Calculated properties

We ran DFT (r2SCAN) on Al-site Mo in ordered Sc$_{0.125}$Al$_{0.875}$N (space group Cm, #8) (ordered-alloy cell, site 2a, N coordination number 4, mean interatomic distance to these N atoms 1.91 Å) and found that its Bader charge of the Mo atom in charge state +3 is 2.33 e, its Bader charge of the Mo atom in charge state +2 is 2.10 e, its Bader charge of the Mo atom in charge state +1 is 1.85 e, its Bader charge of the Mo atom in charge state 0 is 1.54 e, its Bader charge of the Mo atom in charge state -1 is 1.16 e and its Bader charge of the Mo atom in charge state -2 is 0.69 e.
When interstitial Mo in GeSi3 (space group P-4m2) (an ordered alloy) is calculated with DFT (r2SCAN) (remark: may be far off, from a poor partition), the Bader charge of the Mo atom in charge state 0 is 0.18 e.
When Al-site Mo in alpha-aluminium oxide is calculated with DFT (r2SCAN), the Bader charge of the Mo atom in charge state -3 is 0.12 e.
We ran DFT (r2SCAN) on In-site Mo in ordered In$_{0.125}$Al$_{0.875}$N (space group Cm, #8) (ordered alloy) and found that its Bader charge of the Mo atom in charge state +3 is 2.32 e, its Bader charge of the Mo atom in charge state +2 is 2.08 e, its Bader charge of the Mo atom in charge state +1 is 1.82 e, its Bader charge of the Mo atom in charge state 0 is 1.45 e and its Bader charge of the Mo atom in charge state -1 is 1.11 e.
When a Mo interstitial in wurtzite indium(III) nitride is calculated with DFT (r2SCAN) (remark: the guest may have taken a host atom's site), the Bader charge of the Mo atom in charge state +6 is 2.21 e.
When a Mo interstitial in ordered In$_{0.75}$Al$_{0.25}$As (space group P$\bar{4}$3m, #215) (ordered alloy) is calculated with r²SCAN+rVV10 (remark: this charge state isn't settled), the Bader charge of the Mo atom in charge state +1 is 0.46 e.
When Al-site Mo in alpha-aluminum trifluoride (space group R$\bar{3}$c, #167) is calculated with DFT (r2SCAN), the Bader charge of the Mo atom in charge state +3 is 3.29 e, the Bader charge of the Mo atom in charge state +2 is 3.00 e, the Bader charge of the Mo atom in charge state +1 is 2.64 e, the Bader charge of the Mo atom in charge state 0 is 2.18 e and the Bader charge of the Mo atom in charge state -1 is 1.56 e.
When Mo on Be's site in wurtzite BeO (space group P63mc) is calculated with DFT (r2SCAN) (remark: this charge state isn't settled), the Bader charge of the Mo atom in charge state +1 is 1.74 e, the Bader charge of the Mo atom in charge state 0 is 1.24 e and the Bader charge of the Mo atom in charge state -4 is -1.31 e.
We ran DFT (r2SCAN) on Ti-site Mo in tetragonal lead titanium oxide and found that its Bader charge of the Mo atom in charge state +2 is 2.84 e, its Bader charge of the Mo atom in charge state +1 is 2.59 e and its Bader charge of the Mo atom in charge state 0 is 2.35 e.
When a Mo interstitial in rhombohedral antimony tritelluride is calculated with r²SCAN+rVV10, the Bader charge of the Mo atom in charge state +2 is 0.77 e and the Bader charge of the Mo atom in charge state 0 is 0.51 e.
We ran r²SCAN+rVV10 on Mo on Ga's site in zinc-blende GaSb (space group F-43m) (remark: this charge state isn't settled) and found that its Bader charge of the Mo atom in charge state -1 is 0.39 e.
When Sr-site Mo in cubic strontium titanium oxide is calculated with DFT (r2SCAN), the Bader charge of the Mo atom in charge state +4 is 2.84 e, the Bader charge of the Mo atom in charge state +3 is 2.54 e and the Bader charge of the Mo atom in charge state +2 is 2.21 e.
We ran hybrid DFT (HSE06) on an adatom of Mo on free-standing monolayer 1T-PtS2 (remark: the same atoms are lower as another defect; such sites, shapes and spins missed their lab check) and found that its Bader charge of the Mo atom in charge state +1 is 0.91 e, its net magnetic moment from spin at q = 0 is 2 Bohr magnetons, its d(Mo–S) to the nearest neighbour at q = 0 is 2.16 Å, its Bader charge of the Mo atom in charge state 0 is 1.26 e, its d(Mo–S) to the nearest neighbour at q = -1 is 2.17 Å and its Bader charge of the Mo atom in charge state -1 is 1.27 e.
When Pb-site Mo in lead zirconate titanate 50/50 (Pb$_2$ZrTiO$_6$) (space group R3m, #160) (substitutional site 3a, coordination number 9 with O ligands, mean bond length at the site 2.77 Å) is calculated with DFT (r2SCAN), the Bader charge of the Mo atom in charge state +4 is 2.78 e, the Bader charge of the Mo atom in charge state +3 is 2.45 e, the Bader charge of the Mo atom in charge state +2 is 2.20 e, the Bader charge of the Mo atom in charge state +1 is 1.84 e, the Bader charge of the Mo atom in charge state -1 is 1.16 e and the Bader charge of the Mo atom in charge state -2 is 0.94 e.
We ran DFT (r2SCAN) on Mo on Ga's site in zinc-blende GaAs (space group F-43m) (remark: this charge state isn't settled) and found that its Bader charge of the Mo atom in charge state 0 is 0.86 e.
When a Mo interstitial in wurtzite cadmium(II) selenide (space group P6$_3$mc, #186) is calculated with r²SCAN+rVV10, the Bader charge of the Mo atom in charge state +3 is 1.25 e, the Bader charge of the Mo atom in charge state +2 is 1.01 e and the Bader charge of the Mo atom in charge state +1 is 0.77 e.
We ran r²SCAN+rVV10 on W-site Mo in 2H-tungsten(IV) selenide and found that its Bader charge of the Mo atom in charge state 0 is 1.06 e.
We ran r²SCAN+rVV10 on the added Mo atom (originally bonded to 4 Mo) carrying 1 CO on Mo(110) with one atom added on the surface (1.75 nm² surface cell) and found that its Bader charge on Mo is 0.36 e, its total Bader charge on the ligands is -1.12 e, its outward shift of the Mo atom is 0.04 Å, its shortest Mo-surface bond distance, d$_{min}$ is 2.40 Å and its remaining surface coordination of the Mo atom, ligands excluded is 4.
When a Mo interstitial in YAG (yttrium aluminum garnet) is calculated with DFT (r2SCAN), the Bader charge of the Mo atom in charge state 0 is 0.99 e.
When Mo on Li's site in ferroelectric LiNbO3 (space group R3c) is calculated with DFT (r2SCAN), the Bader charge of the Mo atom in charge state +5 is 2.90 e, the Bader charge of the Mo atom in charge state +4 is 2.63 e, the Bader charge of the Mo atom in charge state +3 is 2.33 e, the Bader charge of the Mo atom in charge state +2 is 2.01 e, the Bader charge of the Mo atom in charge state +1 is 1.82 e and the Bader charge of the Mo atom in charge state -1 is 1.47 e.